CuPt-ordered GaAlAs$_{2}$ [#160] was studied in DFT (PBEsol), where its volume equals 22.8 Å³/atom.